Simulation summary

compound  symmetry  method  calculated energy gap [eV]
Al₈AsP₃Sb₄  C2  GW (G0W0 from r2SCAN)  1.85